Computed values

Q: What does HSE06 hybrid DFT give for rhodium at the gallium position in ordered Ga0.25Al0.75P [P-43m, #215] (chemically ordered alloy)?
A: The Rh–P nearest-neighbour bond length for charge +2 is 2.27 Å, the off-centre displacement of the Rh atom at charge +2 is 0.01 Å, the Rh–P nearest-neighbour bond length for charge +1 is 2.29 Å, the off-centre displacement of the Rh atom at charge +1 is 0.08 Å, the Rh–P nearest-neighbour bond length for charge 0 is 2.32 Å and the off-centre displacement of the Rh atom at charge 0 is 0.00 Å.